DFT results

[r²SCAN+rVV10] silicon (100)-(2×1) surface with one NH2 group and one hydrogen atom per dimer and the groups lined up on one side of the row, gain peak (mostly the Si-H stretch of SiH bonded to three Si) in the infrared difference spectrum (after less before, reacting groups only, field normal to the surface, 20 cm-1 line width) of the step N-H* + HfCl4 → N-HfCl3* + HCl, lateral cell size 1.2 nm² (remark: not checked against measurements; this method's intensities are noisy on Si and Ge, and weak ones by twofold or more; the product may have lower forms): height-matched single-line IR intensity gained per simulation cell = 20 km/mol
[rev-vdW-DF2//r²SCAN+rVV10] amorphous HfO2 with 6.7 OH/nm², reaction O-[C3H9Si]* + HfCl4 → O-HfCl3* + [C3H9Si]Cl at a full inhibitor layer of (dimethylamino)trimethylsilane (bound by SiMe3(NMe2) + H* → SiC3H9* + C2H7N; 2.5 per nm²), less one molecule per cell,, lateral cell area: 1.19 nm² (remark: not checked against measurements; one patch of a glass that a learned potential made): ΔE‡ relative to the separated reactants = 0.10 eV, activation barrier relative to the adsorbed state = 2.16 eV, reaction energy with the products still adsorbed, referenced to the separated reactants = -1.01 eV, ΔE, separated reactants → separated products = -0.39 eV